First-principles data

Q: What does r2SCAN+rVV10 give for orthorhombic BaPd (010) on a tetragonal CdAs2 (110) substrate (remark: this method failed a lab check: work of separation)?
A: The work of separation is 1.44 J/m².

Task: estimate the r2SCAN+rVV10 result for orthorhombic NdRhO3 (011) on a TiO2 (100) [P42/mnm] substrate.
Answer: work of separation 1.43 J/m², shortest distance across 1.75 Å and interface dipole -0.499 eV

Q: What does r2SCAN+rVV10 give for fcc Al (100) on a hexagonal CrSb (10-10) substrate?
A: The work of separation is 1.29 J/m², the shortest distance across is 2.69 Å and the contact potential is -0.704 eV.

Q: What does r2SCAN+rVV10 give for rhombohedral RbNdO2 (10-14) on a cubic GaP (110) substrate?
A: The work of separation is 0.651 J/m², the shortest distance across is 1.85 Å and the interface dipole is -2.27 eV.

Q: What does r2SCAN+rVV10 give for hexagonal Nb4AlC3 (0001) on a Pu2C3-type Y2C3 (100) substrate, fit 2?
A: The work of separation is 2.73 J/m², the shortest distance across is 2.11 Å and the contact potential is 0.871 eV.

Q: What does r2SCAN+rVV10 give for rhombohedral PtTe (0001) on an orthorhombic NiSi (001) substrate?
A: The work of separation is 1.14 J/m², the shortest distance across is 2.57 Å and the contact potential is 0.124 eV.

Q: What does r2SCAN+rVV10 give for fcc Au (111) on an antifluorite Li2O (111) substrate (remark: this method failed a lab check: work of separation)?
A: The work of separation is 0.661 J/m².

Task: estimate the r2SCAN+rVV10 result for P6/mmm AlB2(10-11) on I-42m Cu2HgSiTe4(001), fit 2 (remark: this method failed a lab check: work of separation).
Answer: work of separation 0.882 J/m²

Q: What does r2SCAN+rVV10 give for Pna21 ZnSiN2(100) on I41/amd CaCrO4(110)?
A: The work of separation is 1.13 J/m², the shortest distance across is 1.70 Å and the interface dipole is 0.427 eV.

Task: estimate the r2SCAN+rVV10 result for hexagonal NbAu2 (10-10) on a cubic LaAlO3 (110) substrate, fit 2 (remark: this method failed a lab check: work of separation).
Answer: work of separation 2.09 J/m²

Q: What does r2SCAN+rVV10 give for tetragonal LuVO4 (100) on a tetragonal SnO2 (110) substrate?
A: The work of separation is 1.60 J/m², the shortest distance across is 1.79 Å and the interface dipole is -0.609 eV.

Q: What does r2SCAN+rVV10 give for tetragonal Zr3GeO8 (001) on a Ruddlesden-Popper Ba2ZrS4 (001) substrate?
A: The work of separation is 0.852 J/m², the shortest distance across is 2.77 Å and the interface dipole is 1.45 eV.